DFT results

SrS$_2$H$_2$ (P$\bar{3}$m1) / r²SCAN+rVV10 / volume 22 Å³/atom